Relaxed structures from a DFT study of the aqueous cleavage of the Ge-H bond of GeH3-H by acid hydrolysis with H3O⁺; 3 further explicit waters

They can include metastable forms and fragments. Learned potentials proposed many of the starting structures.

The reactants' complex (1 Ge, 13 H and 4 O atoms, charge +1, singlet), relaxed in B3LYP-D4 in a continuum of water:
18
pbc="F F F"
Ge 1.084 -0.182 -1.999
H 1.447 -1.354 -1.07
O -2.001 -1.619 0.002
O -1.006 2.39 0.079
O -0.899 0.21 1.445
O 1.582 -0.337 1.872
H -0.432 -0.189 -2.265
H 1.839 -0.329 -3.331
H 1.48 1.145 -1.327
H -1.832 -2.516 0.334
H 1.711 -0.977 2.591
H -1.612 -1.603 -0.888
H -0.893 3.186 0.624
H -0.267 2.409 -0.553
H -1.319 -0.529 0.875
H -0.929 1.084 0.913
H 1.967 -0.76 1.086
H 0.082 -0.029 1.613

The products' complex (1 Ge, 13 H and 4 O atoms, charge +1, singlet), relaxed in B3LYP-D4 in a continuum of water:
18
pbc="F F F"
Ge -0.56 -2.65 -0.815
H -0.921 -0.282 1.927
O 0.449 2.318 0.818
O 0.154 -0.922 -1.113
O -1.354 1.125 -0.913
O 1.92 0.001 0.474
H -1.544 -2.786 -1.974
H 0.69 -3.522 -0.909
H -1.202 -2.591 0.571
H -0.513 -0.134 -1.1
H 2.772 0.192 0.052
H 0.848 3.161 0.547
H 0.123 2.473 1.72
H -1.072 0.051 2.594
H -0.786 1.665 -0.312
H -1.435 1.642 -1.73
H 0.923 -0.623 -0.491
H 1.509 0.881 0.655
